DFT (r2SCAN) run on hexagonal ZnIn2SnO6 (space group No. 187) finished: volume = 12.7 Å³/atom
DFT-PBE run on tetragonal Sr2ZrNbO6 (space group No. 123), at 4.5 GPa finished: lattice constant a = 4.081 Å, lattice constant c = 8.168 Å, density = 5.559 g/cm³, mean distance to the nearest neighbour = 2.195 Å, shortest distance from Sr to its first shell of neighbours = 2.872 Å, longest distance from Sr to its first shell of neighbours = 2.901 Å
SevenNet-0 (machine-learned potential) run on LaCo3B4O12 (space group R32) finished: elastic constant C44 = 20.08 GPa, Poisson's ratio (Hill average) = 0.436
PET-OMat-S (machine-learned potential) run on rhombohedral Ti2NP (space group No. 166) finished: bulk modulus = 191 GPa